First-principles data

- initially bare TiN(100), then modified (added O: 8.4 per nm²), recoil ejection of TiO4 from the surface, kick along the outward normal to the group TiO4 as a whole with ligands that it shared with its neighbours, which has 1 Ti-N and 4 O-Ti bonds to the surface and whose Ti lies 0.25 Å below the highest atom, 0.71 nm² cell at 0 K, one trajectory after a recoil of 29.64 eV: r2SCAN molecular dynamics magnetic moment within the TiO4's atomic spheres (at 7.59 fs) 0.00 μB, magnetic moment within the TiO4's atomic spheres (at 16.56 fs) 0.88 μB, magnetic moment within the TiO4's atomic spheres (at 26.88 fs) 1.15 μB, magnetic moment within the TiO4's atomic spheres (at 39.61 fs) 1.65 μB, magnetic moment within the TiO4's atomic spheres (at 58.99 fs) 0.88 μB, magnetic moment within the TiO4's atomic spheres (at 81.07 fs) 0.48 μB